DFT results

GeSi3 [P3m1], +2.4% biaxial strain in the (0001) plane, other dimensions held
functional: DFT-PBE
computed lowest direct bandgap: 0.172 eV